Simulation summary

Calculations on tetragonal IrRuW2 in I4/mmm, #139 with hybrid DFT (HSE06) yield an elastic Debye temperature of 421.4 K.

With DFT (PBEsol), we obtain for rhombohedral GeSi4Sn3 in R3, #146 an elastic Debye temperature of 292.4 K.